DFT results

compound  space group  method  result
HfY2MgO6  R-3  PET-OMAD-S+D3(BJ) (machine-learned potential)  cell volume per atom 12.1 Å3/atom
BaPbF6  R-3  PBEsol  lowest zone-centre optic mode frequency (negative when imaginary) 81.24 cm-1; mean electronic dielectric constant ε∞ 2.779; long-wavelength index of refraction (isotropic average) 1.667; birefringence Δn (ne − no) 0.068
GaIn2Au  R3m  r2SCAN  formation energy -0.10 eV/atom
AuHf4GeC2  P-6m2  optB86b-vdW  cell volume per atom 16.0 Å3/atom